Computed values

K2Cd3SnP4 (space group P1), Cd_K× center (6-fold site), pure-element reservoirs, 30-atom supercell / DFT-HSE06 (remark: doubtful: it includes the strain energy of another functional's geometry) / formation energy E_f: 2.03 eV
MgAl2Se4 (space group P-42m), Ga_Al center, sublattice concentration 1/8 / SG4 / substitutional energy: 0.59 eV